First-principles data

4H-SiC (space group P63mc), Si on C's site next to interstitial F, on the quasi-cubic site of C, net spin 0 μB at charge +3 and 1 μB at charge +2 by r2SCAN (remark: one charge is never the lowest (negative U); this method missed its lab check) => (+3/+2) defect level above the top of the valence band 0.56 eV, (+3/+2) defect level below the bottom of the conduction band 2.05 eV
a-InGaZnO (In:Ga:Zn = 1:3:6), O atom (bonded to 1 Ga and 2 Zn; to 1 Ga and 3 Zn without the defect; 2.89 Å from the defect) at an O vacancy holding one H (charge -1; as H on metal; the missing O was bonded to 1 Ga and 3 Zn; nearest metals Zn at 1.9 Å, Zn at 2.0 Å, Ga at 2.1 Å, Zn at 2.7 Å and Ga at 2.8 Å) by HSE06 on r2SCAN geometries (remark: such values missed their lab check; a learned potential made the glass; metals trap two of the electrons, and in HSE06 such forms are almost never as stable as charge +1) => ¹⁷O QCC (C_Q) 4.18 MHz
fluorinated (111) face of bixbyite-structured Y$_{2}$O$_{3}$ carrying 3.1 bridging fluorine atoms per square nanometer, Mo atom (in ClMoO2; bonded to 2 O and Cl, and to O of the surface) of reacted MoO2Cl2 (split into ClMoO2 (on O and Y) and Cl (on Y)), areal coverage of 0.52 per square nanometer by r2SCAN on r2SCAN+rVV10 geometries (remark: other products may be lower; less sure, as electrons probably drifted into a level that the hole pulls down) => Mo Bader charge (core-hole state, incl. hole charge) 2.19 e, increase in the adsorbate's Bader electron population with the core hole (an overestimate of the charge transfer) 0.64
tetragonal lead(II) titanate, Ba$_{\mathrm{Ti}}$, μ$_{i}$ = μ$_{i}$(pure element) for every species by rev-vdW-DF2 with HSE06 band edges (remark: not converged with the cell's size; not checked against measurements) => formation energy with the Fermi level at midgap 4.33 eV, thermodynamically stable charge state at E$_{F}$ = E$_{VBM}$ + E$_{g}$/2 -2 e
wurtzite GaN (space group P63mc), B on N's site, charge -1, 1 unpaired electron, no free-carrier scattering, averaged over directions by HSE06 (partly with r2SCAN force constants) + T-matrix and Boltzmann transport (remark: the same calculation in r2SCAN missed its lab check on dopants that give free carriers; the defect's scattering is probably a little low; leaves out scattering by the defect's spin or reorientation; the change in the bonds probably reaches beyond the atoms calculated; from a small supercell, whose images affect the defect strongly) => phonon thermal conductivity at 300 K and a defect density of 1 × 10¹⁷ cm⁻³ 238 W/m-K, lattice thermal conductivity (LTC) with 1 × 10^18 defects/cm^3 at T = 300 K 232 W/m-K, κ$_{lat}$(300 K) at a defect concentration of 1×10¹⁹ cm⁻³ 193 W/m-K, phononic thermal conductivity at 300 K with 1 × 10²⁰ defects per cubic centimeter 93.3 W/m-K, lattice thermal conductivity (LTC) with 1 × 10^21 defects/cm^3 at T = 300 K 27.0 W/m-K
polar orthorhombic (Pca21) Hf0.5Zr0.5O2 with Sr on 3.12% of the cation sites and compensating vacancies on 1.56% of the O sites, (001) film at -1% biaxial strain, one quasi-random Zr16Hf15SrO63 cell, uniform polarization reversal with the polar and spacer layers swapping roles by HSE06 on r2SCAN+rVV10 geometries (remark: not checked against measurements) => ferroelectric switching barrier 58.1 meV per formula unit
Cl/Si(111), coverage 10.4 Cl nm⁻², adsorbed on the clean 2×2 adatom/rest-atom reconstruction, removal of one surface atom as SiCl2(g), 1.53 nm² supercell by HSE06//r2SCAN+rVV10 (remark: not checked against measurements; a rebuilt layer, which a real surface needn't reach; an upper bound) => energy cost of removal at the easiest site found, with any ligands abstracted from the surface 1.36 eV
H-passivated diamond(110), neutral Al atom on C's site, 1.07 nm² supercell by r2SCAN+rVV10 => Bader charge of Al in the top atomic layer 2.35 e, third-layer Al Bader charge 2.41 e, aluminum Bader charge, fourth atomic layer 2.41 e, QTAIM charge of the Al atom in the fifth atomic layer 2.41 e, Bader charge of the Al atom (in the top atomic layer, without that site's H) 2.23 e
gaseous HCl, name: hydrogen chloride by binary-encounter-Bethe (BEB) theory on G0W0 levels//ωB97X-D3(BJ) (remark: not checked against measurements) => total electron-impact ionization cross section Q$_{ion}$(200 eV) 2.85 Å², total electron-impact ionization cross section Q$_{ion}$(500 eV) 1.62 Å², total electron-impact ionization cross section Q$_{ion}$(1000 eV) 0.970 Å²
clean monoclinic HfO$_{2}$(-111) surface, surface Hf atom (bonded to 6 O, and to F of the adsorbate; 1.4 Å below the adsorbate-free surface's top heavy atom) beside intact adsorbed XeF2, areal coverage of 0.76 per square nanometer by r2SCAN+rVV10 (remark: at best metastable, as a reacted form is lower) => shortest Hf-O bond distance 2.07 Å, maximum bond distance r$_{max}$(Hf–O) 2.17 Å, bond length between surface Hf and adsorbate F 2.24 Å
the gas-phase dissociative electron attachment e⁻ + TaCl4(Me-amd) → TaCl3(Me-amd)⁻ + Cl, Me-amd: N,N'-dimethylacetamidinato by B2GP-PLYP-D3(BJ)//ωB97X-D3(BJ) (remark: not checked against measurements; a ground state's spin is unsure) => thermochemical threshold E$_{th}$(0 K) 2.98 eV
germanium, V$_{\mathrm{Ge}}$–Sb$_{\mathrm{Ge}}$, at the measured lattice, charge -2, spin 1/2, about Cs symmetry, nucleus: Ge with 3 Ge at 2.48 to 2.53 Å, with the most spin, mean of 2 alike by HSE06 (remark: probably depends on the cell's size; the isotropic part lacks core polarization) => isotropic hyperfine coupling A$_{iso}$ of the ⁷³Ge nucleus -153 MHz, b(⁷³Ge) (hyperfine tensor with A∥ = a + 2b) -6.67 MHz